DFT results

InGa5PAs5 (No. 1) / r²SCAN / hole mass (harmonic mean over directions) 0.127 m_e / energy of mixing from Ga6PAs5 and In6PAs5 in the Cm structure 15.08 meV/atom
Mg4AlTaO8 (No. 216), molybdenum atom occupying a tantalum lattice site (Mo_Ta), 1 in 4 / MS-B86bl / net spin moment of the cell 0.998 μB / largest spin moment on one atom 0.797 μB
BaPtAs2O8 (C2/m), Bi substituting for As, 1 in 6 / BLYP / calculated widest gap near the Fermi level 0.987 eV / calculated gap between filled and empty levels 0.987 eV
rock-salt tin monoselenide(1 1 0) (No. 225), 8.4 Å film / optB88-vdW / calculated band gap 0.84 eV; vs observed: bulk SnSe (phase not stated): band gap = 0.9 eV (indirect, bulk)
RuNi4(1 1 0) (No. 87), 4.0 Å film / LDA (remark: doubtful: it includes the strain energy of another functional's geometry) / surface energy 3.32 J/m2
Rb5H3Cl2(0 1 0) (No. 12), 4.3 Å film / GGA-PBEsol (remark: doubtful: the cells may differ in a second way, such as a distortion that only some of them made, so their differences needn't come from the stated change) / ionization energy 3.73 eV
LaAg2Zn (R-3m) / optB88-vdW (remark: doubtful: it includes the strain energy of another functional's geometry) / energy of formation -0.24 eV/atom
Mg2Zn3S5 (No. 119) / GGA-PBEsol / energy of formation -1.05 eV/atom
Rh5Al (Cmmm) / HSE / calculated band gap 0.00 eV
InAlSe2 (No. 9), bismuth atom occupying a selenium lattice site (Bi_Se) (site 2 of 2), 1 in 16 / TM (remark: doubtful: it includes the strain energy of another functional's geometry) / substitution energy 2.28 eV
LiTiSi2O6 clinopyroxene(0 0 1) (No. 15), 5.0 Å film / GGA-PBEsol / net moment 0.10 μB/atom
Sn2HgBi2(1 0 0) (No. 2), 13.2 Å film / SCAN+rVV10 / density of states within about 0.2 eV of the Fermi level 0.461 states/eV per atom
W2Mo3S5Se5 (No. 8) / optB88-vdW / hole mass (harmonic mean over directions) 0.835 m_e
manganese(II) selenide(10-10) (No. 186), 7.2 Å film / GGA-PBEsol (remark: not the ground state; doubtful: the k-mesh, or the interpolation on it, may be too coarse) / net moment 2.47 μB/atom
Hf7ZrSi2C4 (No. 8) / PET-MAD-S 1.6 (machine-learned potential) / volume 15.4 Å³/atom
Na2ZrCl6 (R-3), sheet, 1 layer / r²SCAN+D3(BJ) / ionization energy 8.56 eV
Sr5CaZn6 (Cmmm), (100) surface, 8.0 Å film / r²SCAN / work function 2.77 eV
rubidium hexatitanate (No. 12), neutral vacant oxygen site (Va_O) (site 3 of 7), 42-atom cell / r²SCAN / calculated widest gap near the Fermi level 2.519 eV / calculated gap between filled and empty levels 0.062 eV
Sn2GeSi (I-42d), (110) surface, 4.3 Å film, hydrogen-capped / PBEsol+D3(BJ) / ionization energy 4.90 eV
silver metaborate (No. 122), hydrogen atom occupying an oxygen lattice site (H_O), 1 in 16 / HSE (remark: doubtful: it includes the strain energy of another functional's geometry) / substitution energy 3.89 eV
MgYCu4 (No. 216) / r²SCAN-L / energy of formation -0.23 eV/atom
Pt7Ag6(10-11) (No. 166), 9.0 Å film / LDA / density of states within about 0.2 eV of the Fermi level 0.593 states/eV per atom
Ca2AsI (No. 156), tin atom occupying an arsenic lattice site (Sn_As), 25% Sn / PBE0 / calculated widest gap near the Fermi level 0.961 eV / calculated gap between filled and empty levels 0.000 eV / net spin moment of the cell 1 μB / largest spin moment on one atom 0.426 μB
thortveitite (Sc2Si2O7) (C2/m), Te substituting for Sc, 1 in 8 / r²SCAN / net spin moment of the cell 1 μB / largest spin moment on one atom 0.295 μB